- C$_{14}$H$_{12}$Cl$_{6}$Si$_{2}$ [P-1]: HSE06+D3 longest H bond length in the first coordination shell 1.096 Å